First-principles data

Crystal & Symmetry & Functional & Remark & Formation energy per atom [eV atom⁻¹] \\
\hline
Y₄ScInN₆ & No. 6 & r2SCAN+D3(BJ) & doubtful: it includes the strain energy of another functional's geometry & -1.70 \\
ordered GaAs₀.₈Sb₀.₂ & No. 44 & LDA & - & -0.26 \\
Ba6Sr2MgCa3 & Imm2 & SOGGA & - & 0.03 \\
LaLu₃S₈ & No. 1 & rev-vdW-DF2 & doubtful: it includes the strain energy of another functional's geometry & -1.92 \\
HfRh₂Al & No. 225 & r2SCAN & - & -1.07 \\
Ba₂MgS₂Cl₂ & No. 139 & PET-OMAD-S (machine-learned potential) & - & -2.10 \\
Cu₃AuSb₈ & No. 12 & r2SCAN+SOC & - & 0.05 \\
IrRh₅Ni₃ & No. 157 & PBEsol & - & 0.04 \\
MnIr₂Ga & No. 123 & SevenNet-0 (machine-learned potential) & doubtful: it relaxed to a cell whose proportions differ from the given one's by over 8% & -0.31 \\
Li₄AgAu₃O₄ & No. 12 & PBEsol & - & -0.93 \\
Cu₂ZnGeS₂Se₂ & No. 42 & PBEsol & - & -0.41 \\
Li2AgAuHfS4 & I222 & PET-OMAD-S+D3(BJ) (machine-learned potential) & - & -0.96 \\
L11 PtCu & - & r2SCAN & - & -0.18 \\
PbGe₂S₂Se & No. 36 & PBEsol & - & -0.32 \\
CsNaAuBi & No. 40 & r2SCAN & - & -0.44 \\
Pb₅GeTe₆ & No. 12 & PBEsol & - & -0.31 \\
ZrNb₂AlC₂ & No. 194 & LDA & doubtful: it includes the strain energy of another functional's geometry & -0.72 \\
MoSTe & No. 12 & r2SCAN & doubtful: it includes the strain energy of another functional's geometry & -0.41 \\
Ru₂RhAg & No. 47 & PET-OMAD-S (machine-learned potential) & - & 0.41 \\
Rb₂Li₂ZrTe₄ & No. 21 & PBEsol & - & -0.99 \\
TiPtSi & No. 189 & r2SCAN+rVV10 & doubtful: it includes the strain energy of another functional's geometry & -1.04 \\
Ca₂Ag₂SeTeF₂ & No. 99 & r2SCAN & - & -2.13 \\
RhZn₂In & No. 119 & HSE06 & - & -0.38 \\
V3NbN4 & Pmm2 & r2SCAN & - & -1.30 \\